## YMoO3 (space group Pnma)
r2SCAN+U results
rms atomic displacement of yttrium per Cartesian direction at 0 K: 0.037 Å
rms atomic displacement of molybdenum per Cartesian direction at 0 K: 0.031 Å
rms atomic displacement of oxygen per Cartesian direction at 0 K: 0.059 Å

## orthorhombic K2AgNbS4 (space group Fddd, no. 70)
r2SCAN and r2SCAN+rVV10 results
remark: has imaginary modes
optical dielectric constant: 4.23
refractive index: 2.06
birefringence: 0.300
below-gap reflectance: 0.120
αe: 26.7 Å³ per formula unit
highest infrared-active longitudinal optical mode frequency: 448 cm-1

## delta-yttrium(III) sulfide (space group P21/m, no. 11), 600 K
r²SCAN results
third-order anharmonic force in classically sampled thermal configurations as a percent of the harmonic force: 24
percent 4-phonon contribution to τ⁻¹ of heat-carrying phonons: 8
Wigner coherence term as a percentage of total κL: 23

## tetragonal NiCoRhO4 (space group P4122, no. 91), 600 K
r2SCAN+U results
third-order anharmonic force in classically sampled thermal configurations as a percent of the harmonic force: 24
percent 4-phonon contribution to τ⁻¹ of heat-carrying phonons: 6
Wigner coherence term as a percentage of total κL: 7

## monoclinic CuCdGaS3 (space group Cm, no. 8), 300 K
r²SCAN results
median phonon MFP for thermal transport: 120 nm
median phonon group velocity (heat-carrying modes): 2.4 km s⁻¹
median relaxation time of heat-carrying phonons: 46 ps

## trigonal FeSn2(CN)6 (space group P-3, no. 147)
r2SCAN and r2SCAN+rVV10 results
static dielectric constant ε0: 8.4

## monoclinic Y2Cr2C3 (space group C2/m, no. 12)
r²SCAN results
Y phonon band center: 166 cm-1
Cr phonon band center: 294 cm-1
C phonon band center: 493 cm-1

## zabuyelite (lithium carbonate) (space group C2/c, no. 15), n-type carriers
HSE06 with spin–orbit coupling results
Seebeck coefficient (1e+18 cm⁻³ doping, 300 K): -614 μV K⁻¹
Seebeck coefficient (1e+19 cm⁻³ doping, 300 K): -416 μV K⁻¹
Seebeck coefficient (1e+20 cm⁻³ doping, 300 K): -220 μV K⁻¹
Seebeck coefficient (1e+21 cm⁻³ doping, 300 K): -62 μV K⁻¹